Simulation summary

compound	space group	system	method	remark	result
Fe14CoAl	Cmmm	-	r²SCAN	-	volume 11.8 Å^3/atom
Rb16K7PbRh8Cl48	Cm	-	r²SCAN	-	volumetric mass density 2.77 g/cm^3; signed distance to the hull of all other phases (positive above) 25 meV atom⁻¹; cohesive energy 3.27 eV/atom
La8Sn5Bi	I-4	(310) surface	r²SCAN	-	non-dissociative NH3 adsorption energy with the r2SCAN functional -1.06 eV
Au16CrY15	No. 225	-	PBEsol	-	magnetic moment per atom 0.00 μ_B/atom
B2S4Sr	No. 148	-	r2SCAN+rVV10	-	bulk modulus K 32 GPa
BeS2Zn	No. 160	-	r²SCAN	-	bulk modulus K 86 GPa
Rb2W2O7	P21/c	-	HSE06	-	magnetic moment per atom 0.00 μ_B/atom
NSi3Ta5	No. 193	isolated P solute atom	r²SCAN	-	solution energy of P relative to its pure element -0.52 eV; heat of solution of phosphorus at its solubility limit 0.74 eV; volume change per P solute atom -1.6 Å^3
B4Mn2V (001) surface	No. 71	-	r²SCAN	-	specific surface energy 2.39 J m⁻²
Cu6Pd12Sb (32-51) surface	No. 148	-	r²SCAN	-	specific surface energy 1.41 J m⁻²
ordered K0.5Na0.5S	No. 194	-	r2SCAN+rVV10	-	heat of formation -1.06 eV/atom
Al8Mn5	No. 217	-	r2SCAN, from the Fermi surface	-	mean intraband plasma frequency 1.32 eV
KTaWO6	R3m	-	r²SCAN	-	hole self-trapping energy 0.338 eV; self-trapped hole level depth 1.23 eV
NiO6SrTe	No. 149	-	r2SCAN+U	the magnetic order is undecided	magnetic moment per atom 0.00 μ_B/atom
BaCa2I6	No. 162	-	HSE06	-	theoretical direct gap E_g^dir 4.94 eV
CuSn2Zr (113) surface	No. 129	-	r²SCAN	-	E_vac − E_F 4.42 eV
HgCd2S3	Cc	-	r²SCAN	-	clamped-ion permittivity ε_∞ computed with the r2SCAN functional 6.55
Fe3NNi	No. 221	-	r²SCAN	-	volume 10.7 Å^3/atom
LiSrSb	Pnma	gap: HSE06, wavelength: 589, thickness: 500	r2SCAN with independent particles and HSE06's gap, where absorption reaches 1 per μm	0.58 eV above the gap	E(α = 1 μm⁻¹) 1.79 eV
O4SnTi	No. 65	-	r²SCAN	-	crystal elongation from the Wulff construction 1.16; equilibrium morphology flatness 1.21; surface area fraction of the dominant form on the equilibrium crystal shape 37 %; area-weighted mean surface energy from the Wulff construction 1.29 J m⁻²; formation energy of a 5-nanometer particle -2.455 eV/atom; Wadell sphericity of the Wulff polyhedron 0.93
IrO6Sc3	No. 148	Mg_Sc	the study of a defect (r2SCAN, against HSE06's band edges, with one trapped carrier's self-interaction removed)	-	defect formation energy (DFE) with E_F at the center of the band gap, under defect-favoring growth conditions -1.00 eV; mid-gap defect formation energy minimised over sites and allowed chemical potentials -1.00 eV
Fe5Ni3	No. 123	elements: metals	r²SCAN	-	minimum site-exchange energy of two unlike atoms -0.23 eV
Ga2NTi3	No. 213	-	r²SCAN	-	minimum site-exchange energy of two unlike atoms 3.12 eV
nickeline (NiAs)	P63/mmc	-	r2SCAN+rVV10	-	magnetic moment per atom 0.00 μ_B/atom
Ag2CaZn3	No. 191	-	r²SCAN	-	theoretical energy band gap 0.00 eV
Ag2GeHgS2Te2 (110) surface	No. 5	-	r2SCAN+rVV10	-	specific surface energy 0.29 J m⁻²
Eu3O5Ti2	No. 71	-	r²SCAN	-	heat of formation -2.96 eV/atom
Ba3Pt8Tl (01-15) surface	No. 160	-	r²SCAN	-	specific surface energy 1.00 J m⁻²
Ho2PbPd2 (201) surface	No. 127	-	r²SCAN	-	specific surface energy 1.08 J m⁻²
Heusler Cu2GaSc	No. 225	-	r²SCAN	-	volumetric mass density 6.97 g/cm^3; signed distance to the hull of all other phases (positive above) 21 meV atom⁻¹; cohesive energy 4.06 eV/atom; density of states at the Fermi energy 0.32 per eV per atom
Ni3RhSi8 (210) surface	No. 221	no spin	r²SCAN	-	specific surface energy 1.51 J m⁻²
Ga2SnTe	No. 122	-	the study of doping limits (r2SCAN, against HSE06's band edges)	-	n-type Fermi-level pinning position below the conduction band edge 0.052 eV; p-type pinning level E_pin − E_VBM -0.13 eV